DFT results

Sn3AuSb (P21/c, monoclinic) was studied in HSE, where its theoretical E_g equals 0.00 eV. Within rMS-RPBEl, the (001) surface plane of MoTi2Ge6 (C222, orthorhombic) (13.4 Å film) is found to have a theoretical E_g of 0.00 eV. Within GGA-PBEsol, the (010) surface plane of CdLiCsO2 (P-1, triclinic) (11.2 Å film) is found to have a theoretical E_g of 1.40 eV. The (100) surface of RuRh8 (I4/mmm) (16.0 Å film) was studied in WC, where its theoretical E_g equals 0.00 eV.